DFT (r2SCAN) predicts that MnFe3Si4 (R3) has an incompressibility of 210 GPa.

DFT (r2SCAN) predicts that SnRb2O2 (#19) has an incompressibility of 20 GPa.

DFT (r2SCAN) gives CaYO4 (#8) an incompressibility of 86 GPa.

DFT (r2SCAN) predicts that H-type La2Si2O7 (#2) has an incompressibility of 89 GPa.

r2SCAN+rVV10 predicts that Ti6FeN4 (#63) has an incompressibility of 248 GPa.

DFT (r2SCAN) gives Hf3YN4 (#65) an incompressibility of 252 GPa.

DFT (PBEsol) gives MnP-type VAs an incompressibility of 157 GPa.

DFT (r2SCAN) predicts that Al2CuAgTe4 (#82) has an incompressibility of 52 GPa.

r2SCAN+rVV10 predicts that SnAg2Te2Se (#36) has an incompressibility of 45 GPa.

DFT (r2SCAN) predicts that La2IrAu (P21/m) has an incompressibility of 74 GPa.

DFT (r2SCAN) predicts that Hg2Tl6Sb (P-62m) has an incompressibility of 27 GPa.

DFT (r2SCAN) gives SnFeRh2 (#139) an incompressibility of 200 GPa.

DFT (r2SCAN) predicts that AlFe2Nd (#51) has an incompressibility of 81 GPa.

DFT (r2SCAN) predicts that Zr2HfN (#20) has an incompressibility of 149 GPa.

r2SCAN+rVV10 predicts that CdAg3I3 (#12) has an incompressibility of 10 GPa.

DFT (r2SCAN) predicts that Al8SiO14 (#8) has an incompressibility of 184 GPa.